Crystal, Symmetry, Case, Theory, Remark, Result
"hydroxylated monoclinic HfO2(-111), with 2.3 terminal OH and 2.3 bridging OH per nm²", -, "band of the bend of OH bonded to Hf (mixed with the torsion of OH bonded to Hf; 2 modes per cell) at the reacting site before the step Mo(CO)6 → Mo(CO)5* + CO, 1.3 nm² cell", rev-vdW-DF2, "such values missed their lab check in r2SCAN+rVV10; less sure, as it couples to atoms that were held", ω_harm (intensity-weighted mean) 694 cm^-1
Si, -, "carbon interstitial defect complexed with a carbon interstitial defect, charge -1, C2h symmetry, local vibrational mode: the 3rd highest of 5", r²SCAN, -, wave number within the harmonic approximation 776 cm^-1; harmonic frequency calculated in the 64-atom host supercell with one k-point 748 cm^-1; wavenumber ν̃ in the harmonic approximation with both defect C atoms labelled with C-13 instead of C-12 754 cm^-1; harmonic frequency with one ²⁸Si atom 1.79 Å from the defect's C replaced by ³⁰Si 771 cm^-1
"dehydrated a-SiO₂ with 1.4 free OH groups per nm² and strained, exposed Si atoms", -, "band of the antisymmetric Hf-Cl stretch of Cl bonded to Hf (2 modes per cell) at the reacting site after the step O-H* + HfCl4 → O-HfCl3* + HCl, 1.5 nm² cell", rev-vdW-DF2, "such values missed their lab check in r2SCAN+rVV10; one small patch, and a learned potential made the glass; the product may have lower forms", ω_harm (intensity-weighted mean) 384 cm^-1
beta-Si3N4, P63/m, "Mg on Si's site, charge -2, Cs symmetry, local vibrational mode: the 3rd highest of 3, mostly of atoms other than the defect's Mg", r²SCAN, may lie within the host's longitudinal optical band, wave number within the harmonic approximation 1187 cm^-1; ν̃_harm (¹⁴N → ¹⁵N at an N 1.94 Å from the defect Mg) 1159 cm^-1